We ran r2SCAN + SOC on TaCoNi6 in P4/mmm and found that its Co orbital moment for magnetization along the c axis is 0.066 μ_B.